Computed values

| Formula | Case | Theory | Remark | Result |
|---|---|---|---|---|
| Cu/Zr(0001) (single adatom, B step, triangular microfacet) | - | RPBE | the same calculation in r2SCAN+rVV10 missed its lab check on barriers; the program warned about an electronic state; the slab's magnetism may be an artefact | upper-terrace diffusion barrier (hopping) 0.057 eV; E$_d$ for hopping along the lower side of the step edge 0.234 eV; step-descent barrier by hopping, from the upper step edge 0.649 eV; Ehrlich-Schwoebel (ES) barrier, hopping mechanism, as descent saddle minus terrace saddle 0.608 eV; step-descent barrier by exchange, from the upper step edge 0.377 eV; Ehrlich–Schwöbel barrier via atomic exchange (saddle-point energy at the step minus that on the terrace) 0.336 eV |
| OH-terminated α-Al$_2$O$_3$(0001) with a bridging-OH coverage of 15.3 per nm² | reaction O-H* + HfI4 → O-HfI3* + HI (first ligand exchange), 1.37 nm² cell | RPBE//r2SCAN+rVV10 | not checked against measurements | energy of reaction from isolated reactants to isolated products, at the best site identified -0.63 eV |
| amorphous In-Ga-O with In:Ga = 3:1 | In atom (bonded to 7 O; to 6 O without the defect; 2.42 Å from the defect) at interstitial H (charge -1; as a hydroxyl; nearest metals In at 2.4 Å, Ga at 2.6 Å, In at 2.6 Å, In at 2.7 Å and In at 2.8 Å) | DFT-r2SCAN | such values missed their lab check, which had only other elements; a learned potential made the glass; it may ionize in a larger cell; metals trap two of the electrons, and in HSE06 such forms are almost never as stable as charge +1 | ¹¹⁵In C_Q 104 MHz; asymmetry parameter of the nuclear quadrupole interaction 0.38 |
| single H$_2$ molecule on a pristine free-standing 1H-MoS$_2$ monolayer | at the transition state for passing through | RPBE-D3(0) on r2SCAN+rVV10 geometries | the gas bonds to the opening on its way, and may stay there; the molecule splits and forms again on the way | total spin magnetic moment 2 μB |